Computed values

β-Si3N4(0001) with 6.0 NH2 and 6.0 NH per nm², reaction N-H* + BF3 → N-BF2* + HF (first ligand exchange), 1.50 nm² cell by r²SCAN+rVV10 -> length of the new B-N bond in the product 1.39 Å